crystal; symmetry; case; theory; result; experiment
α-ThSi2-type LaSi2; I41/amd, #141; -; PBE; "lattice constant a 4.343 angstrom; lattice parameter c 13.83 angstrom; density ρ 4.967 g/cm3; mean nearest-neighbour distance 2.620 angstrom; average distance between Si and its 3 nearest neighbours 2.409 angstrom"; a = 4.31, c = 13.8 Å (β, α-ThSi2 type), density 5.14 g/cm³ (tetragonal, theoretical density)
BiSnSbTe4; -; isolated sheet, bilayer, 0° twist, Te atop Te; rev-vdW-DF2; "lattice constant a 4.371 angstrom; mean nearest-neighbour distance 3.090 angstrom; out-of-plane distance between the outermost atoms 26.35 angstrom; center-to-center interlayer distance 15.11 angstrom"; -
GaInSSe; -; isolated sheet, untwisted bilayer, Se facing a hollow of the other layer; r2SCAN+D3(BJ); "lattice constant a 3.805 angstrom; mean nearest-neighbour distance 2.491 angstrom; out-of-plane distance between the outermost atoms 13.10 angstrom; center-to-center interlayer distance 8.133 angstrom"; -
WSSe; -; isolated sheet, bilayer, one layer rotated by 180°, Se at the hollow site; PBE+D3(BJ); "lattice constant a 3.220 angstrom; mean nearest-neighbour distance 2.454 angstrom; out-of-plane distance between the outermost atoms 9.579 angstrom; center-to-center interlayer distance 6.318 angstrom"; -
CdZnAsI; R3m; -; PBEsol; "lattice constant a 4.430 angstrom; lattice parameter c 21.39 angstrom; density ρ 5.204 g/cm3; mean nearest-neighbour distance 2.525 angstrom; avg. NN distance (Zn) 2.337 angstrom"; -
cubic PbCsBr3; -; -; r2SCAN; "lattice constant a 5.944 angstrom; density ρ 4.586 g/cm3; mean nearest-neighbour distance 3.218 angstrom; average distance between Pb and its 6 nearest neighbours 2.972 angstrom"; "a = 5.874 Å (perovskite, high-temperature form); PbCsBr3 (orthorhombic, Pnma): density 4.86 g/cm³"
Al2PbGeI2; -; sheet; PBE+D3(BJ); "lattice constant a 3.997 angstrom; mean nearest-neighbour distance 2.831 angstrom; out-of-plane distance between the outermost atoms 8.650 angstrom"; -
trigonal HfSSe; P3m1, #156; -; PBE+D3(BJ); "lattice constant a 3.656 angstrom; lattice parameter c 5.925 angstrom; density ρ 7.010 g/cm3; mean nearest-neighbour distance 2.579 angstrom; average distance between Hf and its 6 nearest neighbours 2.601 angstrom"; -
monoclinic AlGa3P2Sb2; Cm, #8; -; r2SCAN; "lattice constant a 15.18 angstrom; b-axis lattice constant 4.091 angstrom; lattice parameter c 7.080 angstrom; density ρ 4.608 g/cm3; mean nearest-neighbour distance 2.449 angstrom; angle between the a and c axes of the conventional cell 117.4 °"; -
BiSbSeTe2; -; isolated sheet, bilayer, 0° twist, Te atop Sb; PBE+D3(BJ); "lattice constant a 4.217 angstrom; mean nearest-neighbour distance 3.011 angstrom; out-of-plane distance between the outermost atoms 17.37 angstrom; center-to-center interlayer distance 10.19 angstrom"; -
SnS2 (tin sulfide); -; isolated sheet; PBE+D3(BJ); "lattice constant a 3.662 angstrom; mean nearest-neighbour distance 2.584 angstrom; out-of-plane distance between the outermost atoms 2.970 angstrom"; -
BSb; -; isolated sheet, bilayer, 0° twist, Sb atop Sb; rev-vdW-DF2; "lattice constant a 3.719 angstrom; mean nearest-neighbour distance 2.150 angstrom; out-of-plane distance between the outermost atoms 4.645 angstrom; center-to-center interlayer distance 4.533 angstrom"; -
C15 Pt2Sr; -; -; r2SCAN; "lattice constant a 7.828 angstrom; density ρ 13.23 g/cm3; mean nearest-neighbour distance 2.927 angstrom; average distance between Pt and its 6 nearest neighbours 2.768 angstrom"; a = 7.742 Å (Cu2Mg type (C15), X-ray diffraction), density 13.65 g/cm³ (Cu2Mg type (C15))
Ti2PdZn; P4/mmm; -; PBEsol; "lattice constant a 3.189 angstrom; lattice parameter c 5.941 angstrom; density ρ 7.354 g/cm3; mean nearest-neighbour distance 2.695 angstrom; average distance between Ti and its 14 nearest neighbours 2.878 angstrom"; -
TiCo2Al; P4/mmm; -; PBE; "lattice constant a 4.112 angstrom; lattice parameter c 2.930 angstrom; density ρ 6.459 g/cm3; mean nearest-neighbour distance 2.525 angstrom; average distance between Ti and its 8 nearest neighbours 2.525 angstrom"; -
GeSe2; -; isolated sheet; PBE+D3(BJ); "lattice constant a 3.582 angstrom; mean nearest-neighbour distance 2.567 angstrom; out-of-plane distance between the outermost atoms 3.040 angstrom"; -